Calculated properties

crystal & symmetry & case & functional & remark & result \\
\hline
MgAg2SiTe2S2 & C2 & - & optB88-vdW & doubtful & orientationally averaged effective hole mass (harmonic average) 1.029 m_e \\
CoI3 & C2/m & - & r2SCAN+rVV10 & doubtful & orientationally averaged effective hole mass (harmonic average) 1.284 m_e \\
Na2ZrCl6 & R-3 & two-dimensional (2D) nanosheet, 2-layer slab & MS-PBEl & - & orientationally averaged effective hole mass (harmonic average) 5.332 m_e \\
HgZn3Se4 & P3m1 & - & r2SCAN+SOC & - & orientationally averaged effective hole mass (harmonic average) 0.229 m_e \\
Sr5N2S2 & C2/m & - & DFT-PBEsol & - & orientationally averaged effective hole mass (harmonic average) 2.092 m_e; G_VRH 26.01 GPa; modulus of elasticity (Hill average) 67.01 GPa; polycrystalline Poisson's ratio ν (Hill average) 0.288; longitudinal sound speed in the polycrystalline material 4.667 km/s \\
Sb2SSeI2 & Pm & sheet, 3 layers & TASK & - & orientationally averaged effective hole mass (harmonic average) 1.198 m_e \\
Cd5S2SeTe2 & Cm & - & DFT (LDA) & doubtful: the gap is so narrow that the bands may be inverted & orientationally averaged effective hole mass (harmonic average) 0.083 m_e \\
ZrPt2S2Se4 & Cm & two-dimensional (2D) nanosheet, 2-layer slab & optB88-vdW & - & orientationally averaged effective hole mass (harmonic average) 3.151 m_e \\